First-principles data

We ran PET-OMat-S (machine-learned potential) on orthorhombic Cd3HgS2SeTe (Amm2, #38) and found that its v_t (polycrystal) is 1.552 km/s and its Debye temperature from elastic constants is 167.9 K.
When monoclinic Zr8C2SO (C2/m, #12) is calculated with SevenNet-l3i5 (machine-learned potential), the v_t (polycrystal) is 2.806 km/s and the Debye temperature from elastic constants is 358.3 K.
When orthorhombic La3Al2Ga2 (Immm, #71) is calculated with PET-MAD-S 1.6 (machine-learned potential), the v_t (polycrystal) is 2.053 km/s and the Debye temperature from elastic constants is 228.7 K.
When LuScC3N6 (R3) is calculated with PET-OMAD-S (machine-learned potential), the v_t (polycrystal) is 2.986 km/s and the Debye temperature from elastic constants is 412.4 K.
We ran PET-MAD-S 1.6 (machine-learned potential) on ZnCd2Hg4STe6 (Cm) and found that its v_t (polycrystal) is 1.466 km/s and its Debye temperature from elastic constants is 153.1 K.
When Fe3Co3Pt2Ni2 (P4mm) is calculated with DFT-PBEsol, the v_t (polycrystal) is 2.565 km/s and the Debye temperature from elastic constants is 377.6 K.
We ran PET-MAD-S 1.6+D3(BJ) (machine-learned potential) on monoclinic GaAl3InBP6 (Cm, #8) and found that its v_t (polycrystal) is 3.940 km/s and its Debye temperature from elastic constants is 484.3 K.
When monoclinic PtPdV6SiGe3 (Pm, #6) is calculated with PET-OMat-S (machine-learned potential), the v_t (polycrystal) is 2.579 km/s and the Debye temperature from elastic constants is 356.7 K.
We ran HSE12s on Ba2Cu2SO3 (Fmmm) and found that its v_t (polycrystal) is 2.727 km/s and its Debye temperature from elastic constants is 348.8 K.
When cubic Ta4Pt4Al3In (P-43m, #215) is calculated with DFT-HSE06, the v_t (polycrystal) is 2.661 km/s and the Debye temperature from elastic constants is 333.6 K.
We ran EAM (force field) on orthorhombic Co5NiCu10 (Amm2, #38) and found that its v_t (polycrystal) is 2.612 km/s and its Debye temperature from elastic constants is 384.3 K.
We ran DFT-r2SCAN on monoclinic Al6N4AsP (Cm, #8) and found that its v_t (polycrystal) is 5.061 km/s and its Debye temperature from elastic constants is 709.0 K.
When Ru2Ni3Al2Si3 (Amm2) is calculated with DFT-PBEsol, the v_t (polycrystal) is 3.109 km/s and the Debye temperature from elastic constants is 457.6 K.
When Cd2Zn4STeSe4 (Cm) is calculated with Stillinger-Weber (force field), the v_t (polycrystal) is 2.526 km/s and the Debye temperature from elastic constants is 287.2 K.
We ran DFT-r2SCAN on Fe4Co3Pd (I4/mmm) (remark: doubtful: it relaxed to a cell whose proportions differ from the given one's by over 8%) and found that its v_t (polycrystal) is 2.891 km/s and its Debye temperature from elastic constants is 420.2 K.
When rhombohedral InAl3P2Sb2 (R3m, #160) is calculated with DFT-PBEsol, the v_t (polycrystal) is 2.825 km/s and the Debye temperature from elastic constants is 317.0 K.